DFT results

| Compound | Symmetry | Case | Functional | Remark | Result |
|---|---|---|---|---|---|
| Ru (0001), bare | - | tricarbonyl(1,3-cyclohexadiene)ruthenium adsorbed on a full inhibitor layer of acetic acid (bound by AcOH → C2H3O2* + ½ H2; 7.6 per nm²), cell footprint 1.57 nm² | optB88-vdW//r²SCAN+rVV10 | not checked against measurements | molecular adsorption energy (negative if bound) -0.59 eV |
| amorphous InGaZnO4 | - | O atom (bonded to 3 In and 1 Zn; 2.71 Å from the defect) at an O vacancy (charge 0; the missing O was bonded to 3 In and 1 Zn; nearest metals In at 1.7 Å, Zn at 1.7 Å, In at 2.3 Å, In at 2.6 Å and Ga at 3.6 Å) | HSE06 on r²SCAN geometries | such values missed their lab check; a learned potential made the glass | quadrupole coupling C_Q of ¹⁷O 2.88 MHz |
| a single Ru adatom on V(110) | - | - | DFT-PBEsol | the same calculation in r2SCAN+rVV10 missed its lab check on metal adatoms | adsorption energy from the free atom (negative if bound) -7.673 eV |
| W-for-Mo substitution at the (112)[1-10] symmetric tilt grain boundary in MoSi2 with the C11b structure | - | one solute per 0.82 nm² of boundary area | DFT-r2SCAN | not checked against measurements | Rice-Wang change in the work of separation per solute atom (negative if embrittling) (solute at its most stable site on either fracture surface) 0.04 eV; change in the work of separation per area (solute at its most stable site on either fracture surface) 0.01 J/m²; free-surface segregation energy from a substitutional site in bulk MoSi2 (negative if bound) (solute at its most stable site on either fracture surface) 0.01 eV |
| t-phase HfO2 (P42/nmc) with 18.8% Ga (cation-site basis) and 4.69% compensating O vacancies (O-site basis) | - | 0 GPa, Hf26Ga6O61 quasirandom supercell, single configuration | DFT (LDA) | the same calculation in r2SCAN+rVV10 missed its lab check; the tetragonal cell is distorted, and is tetragonal only on average | energy relative to the polar Pca21 phase -51.3 meV per formula unit |
| rhombohedral antimony telluride | - | ruthenium incorporated on the antimony sublattice (Ru_Sb), optimal growth conditions for doping, Ru at -0.92 eV and Sb at -0.09 eV on a chemical-potential scale where the pure elements are 0 | r²SCAN+rVV10 with HSE06 band edges | an unsure finite-size correction; not checked against measurements | formation energy with Fermi level at valence band top (charge -1) 1.41 eV; formation energy with Fermi level in mid gap 1.19 eV |
| one Mo atom on a substrate-free 1H-MoS2 single layer with an isolated S vacancy in the upper atomic plane of S | - | at the first-order saddle point of the penetration path | r²SCAN+rVV10 | - | deformation energy of the sheet 5.84 eV |
| amorphous In-Ga-Zn-O (In:Ga:Zn = 4:1:1) | - | Ga atom (bonded to 5 O at 1.87 to 2.00 Å), defect-free, melt-quenched sample 3 | r²SCAN with semicore states | such values missed their lab check; a learned potential made the glass | quadrupole coupling C_Q of ⁷¹Ga 15.9 MHz |
| the gas-phase reaction Zr(CH3O)(MeCp)2(CH3) → Zr(HCHO)(MeCp)2 + CH4 | - | - | r²SCAN+rVV10//PBE0-D3(BJ) | not checked against measurements | reaction enthalpy at 298 K 78.9 kJ/mol |
| amorphous In-Ga-Zn-O (In:Ga:Zn = 5:1:3) | - | O atom (neighbours Ga at 1.89 Å (which has 4 O), Zn at 2.02 Å (4 O), In at 2.24 Å (6 O), In at 2.42 Å (5 O); 2.7 Å from the defect) at an O vacancy (charge 0; the missing O was bonded to 4 In; nearest metals In at 1.7 Å, In at 1.9 Å, In at 2.1 Å, In at 2.6 Å and Zn at 3.2 Å), smeared by 1 eV, energy axis anchored to the peak position measured for ZnO | r²SCAN with a full core hole | not checked against measurements; a learned potential made the glass; it may ionize in a larger cell | peak cross-section of the O K-edge absorption (1st of 2 peaks) 0.97 Mb; peak cross-section of the O K-edge absorption (2nd of 2 peaks) 0.95 Mb |
| Si (silicon) | Fd-3m | cleavage fracture along a (111) sheet of F_i defects, 1.95 F atoms/nm² (1 per 4 primitive surface cells), charge-neutral supercell, cleaved between atomic layers 2.36 Å apart | DFT-r2SCAN | on a k-mesh that may miss the band edges | calculated band gap (at a rigid opening of 0.25 Å) 0.00 eV; calculated band gap (at a rigid opening of 0.45 Å) 0.00 eV; calculated band gap (at a rigid opening of 0.65 Å) 0.00 eV; calculated band gap (at a rigid opening of 0.9 Å) 0.00 eV; calculated band gap (at a rigid opening of 1.4 Å) 0.00 eV; calculated band gap (at a rigid opening of 2.2 Å) 0.00 eV |
| gas-phase dissociative ionization e⁻ + BHEt2 → BHEt + C2H5⁺ + 2 e⁻ | - | - | CCSD(T)//ωB97X-D3(BJ) | not checked against measurements | thermochemical threshold energy at 0 K 12.37 eV |